DFT results

Formula & Space group & Functional & Result \\
\hline
CaO$_{3}$Pb & R3c & r2SCAN+rVV10 & K$_{0}$ 125 GPa \\
Au$_{3}$Os$_{5}$Ta$_{12}$W$_{12}$(211) slab & Im$\bar{3}$ & r²SCAN & surface formation energy 3.1 J/m^2 \\
Y2Ge3N4 & Cmc21 & the learned potential PET-MAD, at its own relaxed structure and not DFT's & equilibrium volume predicted by a machine-learned interatomic potential 15.27 Å³/atom; formation energy from a machine learning potential at its own optimized geometries -0.718 eV atom⁻¹; MLIP energy above competing phases (MLIP-relaxed structures) 222 meV per atom \\
YRhHgZn3 & R3m & the RPA on the bulk modulus (on r2SCAN's orbitals) & B$_{RPA}$ 109 GPa \\
Fe3PS6 & Cm & HSE06 & calculated bandgap energy 1.3 eV \\
AgGaHg$_{2}$S$_{4}$ & I$\bar{4}$ & HSE06 & calculated bandgap energy 1.1 eV \\
Cu2ZrO4 & I41/a & r²SCAN & maximum on-site magnetic moment 0.61 μB; saturation magnetization 0.00 T; energy of the lowest non-ferromagnetic order relative to the ferromagnetic state -4 meV per magnetic atom \\
BiGaO$_{3}$(110) slab & Pmc2$_{1}$ & r²SCAN & VBM depth below vacuum 6.8 eV \\
Ba2CaIrO6 & Fm-3m & HSE06 & calculated density 6.88 g/cc \\
MgTa2O5 & Cmcm & r²SCAN & net magnetization 0.0 μ_B/atom \\
Nb$_{3}$S$_{6}$Ti & Cmc2$_{1}$ & PBEsol & ΔH$_{f}$ -1.3 eV atom⁻¹ \\
Be$_{7}$Cu$_{2}$O$_{9}$ & P$\bar{4}$b2 & r2SCAN+U & volume per atom 7 Å³/atom \\
GeLaNbSe$_{5}$ & P2$_{1}$ & r2SCAN+rVV10 & calculated bandgap energy 0.1 eV \\
CMgMo$_{2}$N$_{2}$ & R$\bar{3}$m & r²SCAN & modulus of rigidity 189 GPa; E-modulus 467 GPa \\
CrGa$_{3}$N$_{3}$V$_{5}$ & P3m1 & r²SCAN & modulus of rigidity 89 GPa; E-modulus 222 GPa \\
Ga$_{2}$Hf$_{2}$NbTi & Pmc2$_{1}$ & r²SCAN & calculated density 9.60 g/cc; decomposition energy (negative if stable) 77 meV per atom; E$_{coh}$ per atom 5.34 eV atom⁻¹; total density of states (TDOS) at E$_{F}$ 0.74 per eV per atom \\